formula, space group, method, CIE L*, a* (CIELAB colour), b*, CIELAB chroma
B₂K₃O₆Sr, P3̄m1, DFT (r2SCAN), 21, -3, -7, 7
CaCu₂Ga₂, I4/mmm, DFT (r2SCAN), 86, -4, 8, 9
Au₂Cu₅Pt₂, C2/m, DFT (r2SCAN), 82, 1, 6, 6
AgAlAu₄Zn₂, R3̄m, DFT (r2SCAN), 87, 3, -3, 4
InPt₇Sb₂, I4/mmm, DFT (r2SCAN), 83, 1, 4, 4
AlIn₂La, P4/mmm, DFT (r2SCAN), 89, -1, 2, 2
IrSr₂Zn, R3m, r²SCAN+rVV10, 72, 6, -6, 8
CaBi2, Cmcm, r²SCAN+rVV10, 80, 5, 1, 5
CNbTi, R3̄m, DFT (r2SCAN), 75, 0.00, 1, 1
AuBiC₂Ti₄, P6̄m2, DFT (r2SCAN), 76, 3, 6, 7
CaZn₄, I4/mmm, DFT (r2SCAN), 91, -3, 9, 10
Mn4FeRh5, P4/mmm, DFT (r2SCAN), 79, -1, 4, 4
BaLa₂Zn₆, P6/mmm, DFT (r2SCAN), 83, -5, 15, 16
Ga₉Ge₂NiSm₂, P4/nmm, DFT (r2SCAN), 83, -1, 1, 2
Hf₆MoPd, I4/mmm, DFT (r2SCAN), 78, 1, 1, 1
GdIrCu, Imma, DFT (r2SCAN), 80, 0.00, 1, 1
AgAs₂BaMn, I4̄m2, DFT (r2SCAN), 64, -4, -3, 5
C₄La₃Ru, C2/m, DFT (r2SCAN), 73, 3, 10, 11
ScSnZr, P4/nmm, DFT (r2SCAN), 79, -5, 7, 8
Al₁₂Y₄Zn, Im3̄m, DFT (r2SCAN), 85, -1, 0.00, 1
CaIrZnGe2, I-4m2, DFT (r2SCAN), 70, -4, -3, 5
AgCuPd₄, P4/mmm, DFT (r2SCAN), 84, 0.00, 5, 5
AgAl₂Au₂Ca, P3̄m1, DFT (r2SCAN), 84, -1, 10, 10
AuSn₂Zn, R3m, DFT (r2SCAN), 88, 2, -3, 3
Ru2MnGe, P4/mmm, DFT (r2SCAN), 76, 1, 0.00, 1
AuPbSb, P6₃mc, r²SCAN+rVV10, 83, 2, 2, 3
Ga₅Rh₂Y, Immm, DFT (r2SCAN), 78, 0.00, 0.00, 0.00
BiS₄SbTl₂, Imma, r²SCAN+rVV10, 75, 1, -7, 7
Ca₂Ge₂Sb, P4/mbm, r²SCAN+rVV10, 80, -6, 6, 8
Ca₂Ga₅Ir₃, Ibam, DFT (r2SCAN), 75, -2, 5, 6
Au₂Ca₃Zn₄, C2/m, DFT (r2SCAN), 84, 3, 2, 4
AgSe₂, Pa3̄, DFT (r2SCAN), 52, -8, -10, 13